DFT results

Within WC, the (100) surface of TaNb7 in I4/mmm (11.6 Å film) is found to have an average DOS within approximately ±0.2 eV of the Fermi level of 1.438 states/eV per atom.